* In₅BN₃P₃ [Cm, monoclinic]: r²SCAN+SOC density of states within about 0.4 eV of the Fermi level 0.094 states/eV per atom
* h-MgO: HSE06@PBE theoretical band gap 5.01 eV; vs expt.: MgO (Fm-3m): band gap 7.8 eV (direct)
* CuInP2Se6, sheet, +2% uniaxial strain along a shortest lattice vector: r2SCAN theoretical band gap 0.81 eV
* intermetallic Au₅Cu [R32, rhombohedral]: PBE+D3(BJ) density of states within about 0.2 eV of the Fermi level 0.319 states/eV per atom
* Nb₂Mo₂SSe₇ [P3m1, trigonal], -0.5% biaxial strain in the (0001) plane: optB88-vdW density of states within about 0.4 eV of the Fermi level 0.388 states/eV per atom
* Ge₃C [C2/m, monoclinic]: PET-OMat-S (machine-learned potential) lowest optical phonon at the zone centre (negative if imaginary) 99.83 cm⁻¹
* Pb₄Sb₂O [I4/mmm, tetragonal]: r²SCAN+rVV10 (remark: doubtful) density of states within about 0.2 eV of the Fermi level 0.087 states/eV per atom
* intermetallic WNbCo₆ [P4/mmm, tetragonal]: LDA (remark: doubtful: it includes the strain energy of another functional's geometry) formation energy -0.22 eV per atom
* B2 MnNi [Pm-3m, cubic]: r2SCAN magnetic moment 2.38 μB per atom
* magnesium lutetium sulfide (MgLu₂S₄) [Fd-3m, cubic], +3.6% biaxial strain in the (001) plane, other dimensions held: PET-OMat-S (machine-learned potential) energy relative to the unstrained cell 25.86 meV/atom, mean in-plane stress, positive in tension 4.508 GPa
* TaMo3S5Se3 [P3m1], +1% biaxial strain in the (0001) plane: HSE06 theoretical band gap 0.00 eV
* InAlB₂N₄ [Pm, monoclinic], +1% biaxial strain in the (010) plane: r2SCAN lattice constant a 5.036 Å, lattice constant b 2.746 Å, lattice constant c 6.180 Å, density 4.365 g/cm³, mean distance to the nearest neighbour 1.623 Å, shortest distance from B to its first shell of neighbours 1.468 Å